Calculations on Nb2ZrTiO8 (Pm) with GGA-PBEsol yield a density of states within about 0.4 eV of the Fermi energy of 0.455 states/eV per atom, a near-EF spin polarization of 31.48 % and a maximum spin magnetic moment on a single atom of 0.381 Bohr magnetons.

With LDA, we obtain for the (101) surface of tetragonal YTi₂Ga₄ (No. 139) (4.2 Å thick) an average nearest-neighbor distance of 2.593 angstrom, a height difference between the highest and lowest nuclei in the film of 2.321 angstrom and a closest atom–atom distance of 2.533 angstrom.